DFT results

With WC, we obtain for W3Zr2Si4 [C2/m, No. 12] a DOS near EF (about ±0.2 eV) of 0.564 states/eV per atom. Calculations on HgAgO [F-43m, No. 216] with RPBE yield a DOS near EF (about ±0.2 eV) of 0.264 states/eV per atom and a mean carrier speed at the Fermi energy of 6.380 10⁵ m/s. With RPBE, we obtain for ordered W0.5Mo0.5Si2 [C2/m, No. 12] (uniaxial strain ∥ [100]: +2%) (remark: doubtful: the average over energy may be far from the value at the Fermi level itself, and can even change the other way) a DOS near EF (about ±0.2 eV) of 0.100 states/eV per atom. With LDA, we obtain for HfZrNbN3 [Imm2, No. 44] (+2.25% biaxial strain parallel to (100), zero out-of-plane strain) a DOS near EF (about ±0.2 eV) of 0.360 states/eV per atom. Calculations on CeAlSn [I41md, No. 109] ((001) in-plane biaxial strain of -2.4%) with vdW-DF-cx yield a DOS near EF (about ±0.2 eV) of 2.119 states/eV per atom, a spin polarisation in the vicinity of the Fermi level of 79.71 % and a maximum atom-resolved spin moment of 0.814 μ_B. Calculations on B2 RuAl [Pm-3m] with revTPSS yield a DOS near EF (about ±0.2 eV) of 0.783 states/eV per atom and a mean carrier speed at the Fermi energy of 5.616 10⁵ m/s. Calculations on YbSnWO6 [P4mm, No. 99] (P = 9 GPa) with LDA (remark: doubtful) yield a DOS near EF (about ±0.2 eV) of 0.683 states/eV per atom. With PBE+D3(BJ), we obtain for BiSe3 [R3m, No. 160] a DOS near EF (about ±0.2 eV) of 0.704 states/eV per atom and a mean carrier speed at the Fermi energy of 6.169 10⁵ m/s. Calculations on In2BiBr [Imm2, No. 44] ((001) in-plane biaxial strain of +2.25%) with PBEsol yield a DOS near EF (about ±0.2 eV) of 0.338 states/eV per atom, a mean carrier speed at the Fermi energy of 6.394 10⁵ m/s, a strain energy of 6.840 meV/atom and an average in-plane normal stress (+ tensile, − compressive) of 1.417 GPa. Calculations on MoZr2Se6 [C2/m] with LDA (remark: not the ground state) yield a DOS near EF (about ±0.2 eV) of 0.662 states/eV per atom and a maximum atom-resolved spin moment of 0.001 μ_B. Calculations on SrPtBi [P-6m2] (at 2 GPa) with r²SCAN yield a DOS near EF (about ±0.2 eV) of 0.414 states/eV per atom and a mean carrier speed at the Fermi energy of 6.435 10⁵ m/s. Calculations on NiPd3 [Pm-3m, No. 221] with PBEsol yield a DOS near EF (about ±0.2 eV) of 1.765 states/eV per atom, a mean carrier speed at the Fermi energy of 2.671 10⁵ m/s, a spin polarisation in the vicinity of the Fermi level of -54.14 %, a maximum atom-resolved spin moment of 0.828 μ_B, a modulus of rigidity (Hill average) of 76.53 GPa and a Hill-averaged Young's modulus of 205.6 GPa. With PBE, we obtain for W6PtPd [P4/mmm] a DOS near EF (about ±0.2 eV) of 0.776 states/eV per atom. With SCAN, we obtain for Ca6SiGeN2 [Fm-3m] a DOS near EF (about ±0.2 eV) of 0.768 states/eV per atom. Calculations on Ga3Li [Pm-3m, No. 221] with LDA yield a DOS near EF (about ±0.2 eV) of 0.331 states/eV per atom. With TPSS, we obtain for double perovskite Ba2CaOsO6 (P = 3 GPa) a DOS near EF (about ±0.2 eV) of 0.456 states/eV per atom, a spin polarisation in the vicinity of the Fermi level of 88.35 % and a maximum atom-resolved spin moment of 1.307 μ_B. Calculations on A15 Nb3Ga with r²SCAN yield a DOS near EF (about ±0.2 eV) of 1.418 states/eV per atom. With PBEsol, we obtain for Mg5In [P-62m] (remark: doubtful) a DOS near EF (about ±0.2 eV) of 0.448 states/eV per atom. With PBE, we obtain for ordered Nb0.5Ta0.5VSi2 [Pmmm, No. 47] (P = 16 GPa) a DOS near EF (about ±0.2 eV) of 0.571 states/eV per atom. With r²SCAN, we obtain for PtGeSeTe [P4/mmm] a DOS near EF (about ±0.2 eV) of 0.352 states/eV per atom and a mean carrier speed at the Fermi energy of 10.51 10⁵ m/s. Calculations on ordered LaScSn0.5Si0.5 [I4mm, No. 107] ((001) in-plane biaxial strain of +1%) with PBE yield a DOS near EF (about ±0.2 eV) of 1.409 states/eV per atom, a strain energy of 1.933 meV/atom and an average in-plane normal stress (+ tensile, − compressive) of 1.091 GPa. Calculations on delta-AuSn with vdW-DF yield a DOS near EF (about ±0.2 eV) of 0.307 states/eV per atom and a mean carrier speed at the Fermi energy of 11.86 10⁵ m/s. With LDA (VWN), we obtain for beta-LiAl [Fd-3m] (-1% biaxial strain in the (111) plane) a DOS near EF (about ±0.2 eV) of 0.174 states/eV per atom and a mean carrier speed at the Fermi energy of 5.436 10⁵ m/s. Calculations on In2AsN [P-4m2, No. 115] ((001) in-plane biaxial strain of -2%) with PBEsol (remark: doubtful) yield a DOS near EF (about ±0.2 eV) of 0.205 states/eV per atom. Calculations on TaMoAs2Cl2 [P-6m2, No. 187] (in the unit cell of TaMoP2Cl2) with r2SCAN+rVV10 yield a DOS near EF (about ±0.2 eV) of 0.587 states/eV per atom. Calculations on TaSiC2 [P3m1, No. 156] (strained +0.75% in shear between [11-20] and [1-100]) with PBE yield a DOS near EF (about ±0.2 eV) of 0.486 states/eV per atom and a mean carrier speed at the Fermi energy of 3.314 10⁵ m/s. With PBE, we obtain for NbVC [P3m1, No. 156] a DOS near EF (about ±0.2 eV) of 0.572 states/eV per atom and a mean carrier speed at the Fermi energy of 2.332 10⁵ m/s. With revPBE, we obtain for Ce4AuPdCu2 [Pmmm] (at 4 GPa) a DOS near EF (about ±0.2 eV) of 2.043 states/eV per atom. Calculations on NbSi3C2Ge2 [Amm2, No. 38] with GFN1-xTB (tight binding) (remark: doubtful: it relaxed to a cell whose proportions differ from the given one's by over 8%) yield a DOS near EF (about ±0.2 eV) of 1.017 states/eV per atom, a modulus of rigidity (Hill average) of 33.50 GPa, a Hill-averaged Young's modulus of 91.08 GPa, an isotropic Poisson ratio (VRH) of 0.359, a longitudinal acoustic velocity (polycrystalline average) of 5.882 km s⁻¹ and a shear sound speed (polycrystalline) of 2.756 km s⁻¹. With LDA, we obtain for InFeO3 [R3c, No. 161] (nonmagnetic calculation) (remark: doubtful) a DOS near EF (about ±0.2 eV) of 1.171 states/eV per atom. With LDA, we obtain for Sr2N [R-3m, No. 166] (in the unit cell of Ca2N) a DOS near EF (about ±0.2 eV) of 0.389 states/eV per atom and a mean carrier speed at the Fermi energy of 3.865 10⁵ m/s. Calculations on Cd3B2Pb3C2 [P-6m2, No. 187] with LDA yield a DOS near EF (about ±0.2 eV) of 0.433 states/eV per atom.